Simulation summary

Crystal, Theory, Remark, Density [g/cm³], Mean coordination, Mean bond length [Å], Formation energy [eV/atom]
B24Fe57Ta19 glass, r2SCAN meta-GGA, a learned potential made the glass, 10.02, 11.8, 2.523, -0.0178